Computed values

compound; system; functional; remark; log10 of the uptake rate ratio of W(110) to Si3N4 at 250 °C; log10 of the uptake rate ratio of W(110) to Si3N4 at 400 °C; log10 of the uptake rate ratio of W(110) to Si3N4 at 550 °C
W(110) (bare) against a-Si3N4 terminated by NH2 at 4.3 per nm² and NH at 4.3 per nm²; "initial uptake of MoCl5 after the inhibitor trimethylamine (100 Pa; a full layer wherever it stays), under 10 Pa of precursor"; transition-state theory on r2SCAN+rVV10 (no better than guessing on published processes); "this method missed its lab check on sticking probabilities; first steps on ideal surfaces, not a film's selectivity; one patch of a glass that a learned potential made; the slab has a lower form; this approach missed its lab check on selectivity; uptake on Si3N4 may be too high; uptake on W(110) is rough"; 0.0; 0.1; 0.5